Calculated properties

crystal	space group	system	method	result
tetragonal CuFeC5N6O	I4mm	+1.6% biaxial strain in the (110) plane, other dimensions held	PBEsol+DMFT	max. long-lived d moment (PM state) 0.769 μ_B; maximum equal-time d-shell moment 1.522 μ_B
tetragonal In5Ni2Zr	I4/mmm	-	PBEsol+DMFT	max. long-lived d moment (PM state) 0.038 μ_B; maximum equal-time d-shell moment 0.927 μ_B; mass enhancement m*/m 1.117